* surface-fluorinated α-Al2O3(0001), 15.3 F nm⁻², reaction Al* + 3 F* + 2 H(Me2amd)(g) → Al vacancy + AlF(Me2amd)2(g) + 2 HF(g) (Me2amd = N,N'-dimethylacetamidinate) at a top Al atom (originally bonded to 3 O and 3 F), cell area 1.37 nm²: RPBE//r2SCAN+rVV10 (remark: r2SCAN+rVV10 missed its lab check on which materials etch) net reaction energy per atom removed 2.98 eV
* Br-covered Cu(100) at a coverage of 3.9 Br atoms/nm², starting from the clean surface, cell area 1.01 nm²: r2SCAN+rVV10 (remark: from a provisional projection) mean ICOHP per Br–Cu bond, added Br with 4 Cu neighbours -0.92 eV, mean Br-Cu bond order (ICOBI) for added Br bonded to 4 Cu 0.14
* Ca-doped SrTiO3 perovskite (4 Ca replacing Sr per 8 f.u.), (110)-oriented film, -2% biaxial epitaxial strain, one SQS supercell, Pm symmetry, apc ≤ bpc: LDA (remark: not checked against measurements; the perovskite cell's tilts and polarity may come from its cation order; for one orientation of the dopants; the cell is polar, so this may be a frozen ferroelectric's response; omits the quantum motion that keeps real SrTiO3 non-polar; includes local shifts around the defects) ionic contribution to the polarization based on formal charges 23.4 μC cm⁻²
* isolated Al⁰–Nb⁰ atom pair, spin-polarized (unrestricted), lowest state found: scalar-relativistic PBE0 (remark: unlike r2SCAN's) Nα − Nβ at R = 0.2 Å 2
* dissociative ionization of gaseous MoF3 into MoF2 + F⁺ + 2 e⁻ by electron impact: CCSD(T)//ωB97X-D3(BJ) (remark: not checked against measurements) reaction threshold energy from thermochemistry at 0 K 22.74 eV
* gaseous VOF2, name: difluorooxovanadium: binary-encounter-Bethe (BEB) theory on Hartree-Fock orbitals with an ωB97M-V threshold (remark: not checked against measurements; its ionization threshold is unsure; Hartree-Fock's electronic state may differ from DFT's) σ_ion (total, electron impact, 12 eV) 0.0240 Å², σ_ion (total, electron impact, 15 eV) 0.0962 Å², σ_ion (total, electron impact, 20 eV) 0.734 Å², σ_ion (total, electron impact, 30 eV) 2.52 Å², σ_ion (total, electron impact, 50 eV) 4.46 Å², σ_ion (total, electron impact, 70 eV) 5.33 Å²
* monoclinic (P21/c) ZrO2 with La on 6.25% and Ga on 6.25% of cation sites and compensating vacancies on 3.12% of O sites, 0 GPa, Zr28La2Ga2O62 quasirandom supercell, single configuration: r2SCAN+rVV10 (remark: not checked against measurements) pseudocubic lattice parameter, shortest axis 5.142 Å, intermediate pseudocubic lattice parameter 5.218 Å, longest pseudocubic lattice parameter 5.313 Å
* beta-Si3N4, complex formed by a Si antisite on the N site and a vacancy on the N sublattice, charge +1, spin 1/2, on the N site with 3 Si at a mean 1.73 Å and the N site with 3 Si at a mean 1.74 Å, about C1 symmetry, nucleus: Si with 2 N at 1.79 to 1.82 Å and 1 Si at 2.22 Å, 2.62 Å from the atom with the most spin: HSE06 integrated spin magnetization in the atom's Voronoi volume 0.161 electrons, atomic s spin population ρs (PAW sphere) -0.007 electrons, net p-electron spin within the atom's projector augmented-wave sphere 0.018 electrons, d contribution to the site's PAW-sphere spin magnetisation 0.035 electrons
* bare Cu2O(111), ordered monolayer of the sulfonic acid C6H6O3S (R-SO3H → RSO3* + H*, R = phenyl, H* on a surface anion), 3.23 molecules per nm², 1 per cell: rev-vdW-DF2 (remark: this kind of calculation missed its lab check; such changes were mostly too negative; a non-stoichiometric surface may be more stable; includes a rearrangement of the surface) work function shift relative to the uncoated surface, from the vacuum potential step in the absence of band bending -1.01 eV
* an O vacancy near the interface of SiO2 on the polar faces of GaN, 0.7 Å into the amorphous SiO2 from interface 1, the Ga face, (0001), of GaN against SiO2: HSE06 (remark: one site in one model; a metastable level; this method missed its lab check) ε(+2/+1) − E_VBM, GaN 2.02 eV, ε(+1/0) − E_VBM, GaN 1.50 eV
* gaseous Rh(C2H4)2⁺, singlet, cation of: bis(ethylene)rhodium: ωB97X-D3(BJ) (remark: a ground state's spin is unsure) Rh Hirshfeld charge 0.58 e, Hirshfeld charge on each ethylene ligand 0.21 e
* dissociation of adsorbed SiClOH into adsorbed OH and SiCl on the Si-terminated Mo3Si(110) surface: rev-vdW-DF2 (remark: not checked against measurements) energy of reaction with all species adsorbed separately 0.21 eV
* amorphous HfO2 with 6.7 OH per nm², reaction O-H* + Ti(OiPr)4 → O-Ti(OiPr)3* + iPrOH (first ligand exchange), 1.19 nm² cell: RPBE//r2SCAN+rVV10 (remark: r2SCAN+rVV10 missed its lab check on barriers; one patch of a glass that a learned potential made) overall energy barrier including desorption (largest rise from any state to a later one) 0.98 eV
* amorphous InGaZnO4 (cooled at 270 K/ps), O atom (bonded to 1 In and 3 Zn; to 4 Zn without the defect; 2.80 Å from the defect) at interstitial H (charge -1; as a hydroxyl; nearest metals Ga at 2.5 Å, Zn at 2.6 Å, Zn at 2.7 Å, In at 2.7 Å and Zn at 2.8 Å): HSE06 on r2SCAN geometries (remark: such values missed their lab check; a learned potential made the glass; it may ionize in a larger cell; metals trap two of the electrons, and in HSE06 such forms are almost never as stable as charge +1; includes a lasting rearrangement of the glass) ¹⁷O quadrupole coupling constant (C_Q) 3.15 MHz
* organosilicate glass (SiCOH) with CH2 as a quarter of its bridges (modelled as Si32C16O48H32), one Cl2 molecule: PBE0-D3(BJ) on r2SCAN+rVV10 geometries (remark: not checked against measurements; the glass is a bond-switching model; for the intact gas, which may also react with the glass) incorporation energy at the lowest-energy site (relative to the isolated gas species, negative if bound, median of 5 supercells) -0.50 eV
* decomposition of surface-bound MoO2F to surface-bound MoO2 and fluorine adatom on Mo(321): RPBE//rev-vdW-DF2 activation energy from the adsorbed reactant 0.33 eV
* 6-atom Al nucleus on a Ta(110) substrate, most stable configuration found, no reaction with the surface: RPBE (remark: the same calculation in r2SCAN+rVV10 missed its lab check) Eb/n relative to isolated adatoms (positive = attractive) 0.34 eV, E_detach (one atom to an isolated adatom) 0.43 eV, ΔE per atom relative to bulk metal -0.48 eV, Eb/n relative to isolated gas-phase atoms (positive = bound) 3.64 eV, dissociation energy into adsorbed 4-atom and 2-atom clusters 0.52 eV, dissociation energy into adsorbed 3-atom and 3-atom clusters 0.67 eV
* gas-phase reaction Ru(PhEt)(tBu-dad) → Ru(tBu-dad) + PhEt, PhEt: ethylbenzene, tBu-dad: 1,4-di-tert-butyl-1,4-diazabutadiene: ωB97M-V//PBE0-D3(BJ) (remark: not checked against measurements; a ground state's spin is unsure) bond dissociation enthalpy at 298 K 279.5 kJ/mol, Gibbs energy change on reaction at 298 K and 1 bar 206 kJ/mol, Gibbs energy change on reaction at 500 K and 1 bar 158 kJ/mol, Gibbs energy change on reaction at 700 K and 1 bar 111 kJ/mol
* trigonally bonded (sp²) a-BN, reaction B-N + NH3 → B-NH2 + H-N of one molecule with one B-N bond, attack on B bonded to 3 N, cleaving one typical 1.46 Å bond to N that links 3 B, at 106° and 128° to that bond: r2SCAN on r2SCAN+rVV10 geometries (remark: not checked against measurements; the glass is a bond-switching model; other bonds change too; the molecule is no longer intact at the start) reactant complex energy with respect to the isolated molecule and the empty glass 0.52 eV
* [RuF4(H2O)2]⁻ + F⁻ = [RuF5(H2O)]²⁻ + H2O (aqueous): ωB97M-V/SMD//B3LYP-D4 with 12 explicit outer waters (remark: this method missed its lab check; the method's mean absolute error on like measurements is 1.8 log units) log K for binding at 25 °C -3.8, ΔrG° at 25 °C 21.8 kJ/mol
* the gas-phase reaction BiH2Et → BiH + C2H6: PBE0-D3(BJ) (remark: not checked against measurements; a structure keeps a stray imaginary mode; the products need a change of spin) ΔH‡ (298 K), one step 142.3 kJ/mol, ΔS‡ (298 K, 1 bar), one step 8 J/(mol K)
* Al(N(CH3)2)F/RhAl(110) (Al/Rh termination): rev-vdW-DF2 d_min(Al–Rh), adsorbate Al to surface Rh 2.54 Å, shortest bond from adsorbate Al to surface Al 2.71 Å, d_min(N–Al), adsorbate N to surface Al 2.05 Å, d(Al–N) in the adsorbate 1.94 Å, d(C–N) in the adsorbate 1.48 Å, d(Al–F) in the adsorbate 1.68 Å
* CF adsorbed on bare Co(0001), coverage 1.19 per nm², intact: RPBE (remark: the same calculation in r2SCAN+rVV10 missed its lab check) ΔE_ads (negative means binding) -4.15 eV
* gaseous BHMe2, name: dimethylborane: ωB97M-V//ωB97X-D3(BJ) ΔE for cation relaxation from the neutral equilibrium structure -0.96 eV